Simulation summary

We ran HSE on CsAg2Sb in R-3m and found that its calculated E_gap with SO coupling is 0.00 eV.
We ran r²SCAN on Ca3Pd7B2 in R-3m and found that its Bader volume averaged over Ca sites is 13.8 Å³, its Bader volume averaged over Pd sites is 20.4 Å³ and its Bader volume averaged over B sites is 7.4 Å³.
When Y2Zn5Al in Cmcm is calculated with r²SCAN, the CIELAB lightness L* is 77, the a* is 1, the CIELAB b* (+ yellow, − blue) is 5 and the C*ab is 5.
We ran r²SCAN on Ta3VW in C2/m and found that its worst-axis resistivity scaling figure of merit ρ0 × λ is 15.7 ×10⁻¹⁶ Ω m².
We ran r²SCAN on Zr5In3S in P63/mcm and found that its number of electrons in occupied 3p states per S atom is 4.4 and its mean energy of the filled sulfur 3p states measured from the Fermi level is -5.72 eV.
When NiSn in Pbam is calculated with r²SCAN, the reflectance at a wavelength of 450 nm is 41 %, the reflectance at a wavelength of 550 nm is 49 %, the reflectance at a wavelength of 633 nm is 54 % and the reflectance at a wavelength of 650 nm is 54 %.
We ran r²SCAN on SrYPt2Ga2 in P-3m1 and found that its bare Drude plasma energy is 5.13 eV, its lowest of the three principal unscreened plasma energies is 2.88 eV, its position of the lowest plasmon resonance is 12.59 eV, its plasmonic FOM (−Re ε/Im ε) at 633 nm is 0.83, its solar absorptance of an opaque sample is 39 % and its VLT (10 nm film) is 48 %.
When Ag2TeSe in P1 is calculated with r²SCAN+rVV10, the worst-axis resistivity scaling figure of merit ρ0 × λ is 50.1 ×10⁻¹⁶ Ω m².
We ran r²SCAN+rVV10 on Hg(SeH)Br in Cm and found that its mean Bader charge on mercury atoms is 0.54 e, its mean Bader charge on hydrogen atoms is 0.01 e, its mean Bader charge on selenium atoms is -0.10 e and its mean Bader charge on bromine atoms is -0.45 e.
We ran r²SCAN+U on Rb2UBr4Cl2 in C2/m and found that its atomic volume is 35.1 Å³ per atom.
When C12H20AuF6N4Sb in P-1 is calculated with r²SCAN+rVV10, the number of electrons in occupied 2p states per N atom is 3.2, the nitrogen 2p band centre (filled states only, valence band top at zero) is -5.39 eV, the number of electrons in occupied 1s states per H atom is 0.7, the hydrogen 1s band centre (filled states only, valence band top at zero) is -5.19 eV, the number of electrons in occupied 5d states per Au atom is 9.5 and the gold 5d band centre (filled states only, valence band top at zero) is -1.85 eV.
We ran r²SCAN+U shifted to the HSE06 gap on CeCm(PO4)2 in I-4m2 and found that its direct-transition absorption onset at α = 1 × 10⁴ cm⁻¹ is 4.90 eV, its calculated absorption onset energy minus bandgap is 0.37 eV, its direct-transition absorption onset at α = 10 × 10⁴ cm⁻¹ is 7.90 eV, its 589 nm absorption coefficient due to k-conserving transitions is 0.00 per μm and its ideal solar cell efficiency η (thickness L = 0.5 μm, direct absorption) is 0.0 %.
We ran r²SCAN on Ba2Al2Si3 in C2/m and found that its modulus of rigidity is 29.0 GPa, its Young modulus is 72.2 GPa, its Poisson ratio is 0.25, its density is 3.63 g/cm3, its inverse volume compressibility is 47.3 GPa and its universal anisotropy index (5G_V/GR + KV/KR − 6) is 0.45.
We ran r²SCAN on Zr3InN in Cmcm and found that its Zr 4d contribution to N(EF) in states per eV per Zr atom is 0.68, its In 5s contribution to N(EF) in states per eV per In atom is 0.015, its In 5p contribution to N(EF) in states per eV per In atom is 0.19 and its N 2p contribution to N(EF) in states per eV per N atom is 0.040.
When Cs4K3NaBr8 in R-3m is calculated with r²SCAN + SOC, the spin-orbit-induced spin splitting in the valence band is 0.00 meV, the valence-band spin-splitting coefficient α is 0.00 eV Å, the conduction-band spin splitting is 0.00 meV and the spin-splitting coefficient α for conduction electrons is 0.00 eV Å.
When C4H6N6O5 in P21 is calculated with r²SCAN+rVV10, the calculated smallest direct band-gap energy Eg,dir is 2.39 eV.